Task: estimate the MACE-MPA-0 (machine-learned potential) result for MgCaAsBr (space group P4/nmm).
Answer: wavenumber of the lowest-lying optical phonon at the Brillouin zone centre (negative if imaginary) -48.40 cm-1

Q: What does HSE06 hybrid DFT give for WC-type MoP (+1.6% uniaxial strain along [1-100])?
A: The wavenumber of the lowest-lying optical phonon at the Brillouin zone centre (negative if imaginary) is 413.4 cm-1.

Task: estimate the DFT (PBEsol) result for InScS2 (space group P6_3/mmc).
Answer: wavenumber of the lowest-lying optical phonon at the Brillouin zone centre (negative if imaginary) 36.88 cm-1

Q: What does PET-OMat-S (machine-learned potential) give for Fe2CoNi3 (space group P2/m)?
A: The wavenumber of the lowest-lying optical phonon at the Brillouin zone centre (negative if imaginary) is 116.7 cm-1.

Task: estimate the rVV10 result for alpha-GeSe (space group Pnma) (-0.5% uniaxial strain along [010]).
Answer: wavenumber of the lowest-lying optical phonon at the Brillouin zone centre (negative if imaginary) 23.72 cm-1

Task: estimate the HSE06 hybrid DFT result for Sc2Te2Se (space group Cc) (+3% shear strain between [010] and [001]).
Answer: wavenumber of the lowest-lying optical phonon at the Brillouin zone centre (negative if imaginary) 59.75 cm-1

Q: What does r2SCAN meta-GGA give for WKCsO2F4 (space group Cm) (+3% biaxial strain in the (001) plane)?
A: The wavenumber of the lowest-lying optical phonon at the Brillouin zone centre (negative if imaginary) is 31.99 cm-1, the ε∞ (isotropic average) is 2.361 and the isotropically averaged refractive index n(λ → ∞) is 1.536.

Task: estimate the optB88-vdW result for W2N (space group P6_3/mmc).
Answer: wavenumber of the lowest-lying optical phonon at the Brillouin zone centre (negative if imaginary) 38.46 cm-1

Task: estimate the r2SCAN meta-GGA result for Pb2Ge2PAs3 (space group C2).
Answer: wavenumber of the lowest-lying optical phonon at the Brillouin zone centre (negative if imaginary) 25.96 cm-1

Q: What does r2SCAN meta-GGA give for SbAlB2P4 (space group Pm)?
A: The wavenumber of the lowest-lying optical phonon at the Brillouin zone centre (negative if imaginary) is 54.12 cm-1.

Task: estimate the r2SCAN meta-GGA result for PdRhTi4 (space group P4/mmm) (-3% biaxial strain in the (001) plane, other dimensions held).
Answer: wavenumber of the lowest-lying optical phonon at the Brillouin zone centre (negative if imaginary) 112.0 cm-1

Task: estimate the SevenNet-l3i5 (machine-learned potential) result for Cu4CdCaO6 (space group Pmm2).
Answer: wavenumber of the lowest-lying optical phonon at the Brillouin zone centre (negative if imaginary) 69.78 cm-1

Q: What does DFT (PBEsol) give for NiMn2Cr (space group Fm-3m) (remark: doubtful)?
A: The wavenumber of the lowest-lying optical phonon at the Brillouin zone centre (negative if imaginary) is 227.3 cm-1.

Q: What does r2SCAN meta-GGA give for Mg4PbSeTe4 (space group I4/mmm) (at 6 GPa)?
A: The wavenumber of the lowest-lying optical phonon at the Brillouin zone centre (negative if imaginary) is 34.43 cm-1.

Q: What does SevenNet-0 (machine-learned potential) give for TiV2Ru (space group F-43m)?
A: The wavenumber of the lowest-lying optical phonon at the Brillouin zone centre (negative if imaginary) is 59.36 cm-1.

Task: estimate the HSE06 hybrid DFT result for Al2Pt2Ir (space group P-3m1) (at 20 GPa).
Answer: wavenumber of the lowest-lying optical phonon at the Brillouin zone centre (negative if imaginary) 148.6 cm-1

Task: estimate the MACE-MPA-0 (machine-learned potential) result for PbTi2Sr3O9 (space group P-3m1).
Answer: wavenumber of the lowest-lying optical phonon at the Brillouin zone centre (negative if imaginary) -108.5 cm-1

Task: estimate the r2SCAN meta-GGA result for Li2HgBr4 (space group I-42m) (at 0.5 GPa).
Answer: wavenumber of the lowest-lying optical phonon at the Brillouin zone centre (negative if imaginary) 44.02 cm-1, ε∞ (isotropic average) 3.396, isotropically averaged refractive index n(λ → ∞) 1.843 and Δn (ne − no) 0.004

Task: estimate the PET-OMat-S (machine-learned potential) result for AgNi5 (space group P4/mmm).
Answer: wavenumber of the lowest-lying optical phonon at the Brillouin zone centre (negative if imaginary) 84.95 cm-1

Q: What does r²SCAN+D3(BJ) give for Sr3SSe2 (space group P-3m1)?
A: The wavenumber of the lowest-lying optical phonon at the Brillouin zone centre (negative if imaginary) is 82.38 cm-1, the ε∞ (isotropic average) is 4.593, the isotropically averaged refractive index n(λ → ∞) is 2.143 and the Δn (ne − no) is -0.003.

Q: What does r2SCAN meta-GGA give for HgMgSe2 (space group I-42d) (-1% uniaxial strain along [001])?
A: The wavenumber of the lowest-lying optical phonon at the Brillouin zone centre (negative if imaginary) is 28.07 cm-1.

Task: estimate the DFT (PBEsol) result for BaZnAg3 (space group I4mm).
Answer: wavenumber of the lowest-lying optical phonon at the Brillouin zone centre (negative if imaginary) 27.70 cm-1

Task: estimate the DFT (PBEsol) result for Mg3SSeTe (space group Cm).
Answer: wavenumber of the lowest-lying optical phonon at the Brillouin zone centre (negative if imaginary) 58.73 cm-1, ε∞ (isotropic average) 4.967 and isotropically averaged refractive index n(λ → ∞) 2.229

Q: What does DFT (PBEsol) give for Mg3Hf2TiIr3Ga3 (space group Imm2) (+2.4% biaxial strain in the (001) plane)?
A: The wavenumber of the lowest-lying optical phonon at the Brillouin zone centre (negative if imaginary) is 51.74 cm-1.

Q: What does PET-OMat-S (machine-learned potential) give for BaCaBeSb2 (space group Cmc21) (+1.6% biaxial strain in the (100) plane, other dimensions held)?
A: The wavenumber of the lowest-lying optical phonon at the Brillouin zone centre (negative if imaginary) is 50.87 cm-1.

Task: estimate the r2SCAN meta-GGA result for Al5PtCo4 (space group P4/mmm) (+2.25% shear strain between [110] and [001]).
Answer: wavenumber of the lowest-lying optical phonon at the Brillouin zone centre (negative if imaginary) 59.49 cm-1

Task: estimate the DFT (PBEsol) result for MgPd2Pt2 (space group Immm).
Answer: wavenumber of the lowest-lying optical phonon at the Brillouin zone centre (negative if imaginary) 66.72 cm-1

Q: What does CHGNet 0.3.0+D3(BJ) (machine-learned potential) give for ZnS (space group P3m1)?
A: The wavenumber of the lowest-lying optical phonon at the Brillouin zone centre (negative if imaginary) is 24.12 cm-1.

Q: What does PET-MAD-S 1.6+D3(BJ) (machine-learned potential) give for β-HgS (+0.5% uniaxial strain along [001])?
A: The wavenumber of the lowest-lying optical phonon at the Brillouin zone centre (negative if imaginary) is 156.6 cm-1.

Task: estimate the DFT (PBEsol) result for Mg4K2Cs2SbAs3 (space group I4mm) (-1.5% biaxial strain in the (001) plane).
Answer: wavenumber of the lowest-lying optical phonon at the Brillouin zone centre (negative if imaginary) 51.41 cm-1

Task: estimate the PET-OMat-S (machine-learned potential) result for La2RhPd (space group Amm2).
Answer: wavenumber of the lowest-lying optical phonon at the Brillouin zone centre (negative if imaginary) 64.93 cm-1

Q: What does PET-OMAD-S+D3(BJ) (machine-learned potential) give for V6Pb2BaO18 (space group C2)?
A: The wavenumber of the lowest-lying optical phonon at the Brillouin zone centre (negative if imaginary) is 37.40 cm-1.